Computed values

crystal; space group; method; remark; mixing energy relative to MoSiGe and WSiGe in the Cmmm structure [meV atom⁻¹]
orthorhombic MoWSi2Ge2; Cmmm; optB88-vdW; doubtful: it includes the strain energy of another functional's geometry; 1.993